At the DFT-HSE06 level, Sr2F5 (space group R-3m) shows a calculated band-gap energy of 3.51 eV. At the DFT-HSE06 level, GaMgAgSe3 (space group P2_1) shows a calculated band-gap energy of 2.04 eV. According to DD-r2SCANH with spin-orbit coupling, Nb2Ba3O8 (space group R-3) has a calculated band-gap energy of 7.55 eV. According to HSE06+D3, SbTe16Se7O56 (space group Cm) has a calculated band-gap energy of 0.00 eV. According to B3LYP, ScGa3Al8P12 (space group P1) has a calculated band-gap energy of 2.97 eV. At the an optimally tuned hybrid with spin-orbit coupling level, ScY3O6 (space group R-3) shows a calculated band-gap energy of 7.06 eV. At the G0W0 from HSE06 with spin-orbit coupling level, CdGeN2 (space group Pna2_1) (start: HSE06) shows a calculated band-gap energy of 2.63 eV. At the r2SCAN+rVV10 level, TiZr4SiSb2 (space group I4/mcm) shows a calculated band-gap energy of 0.00 eV.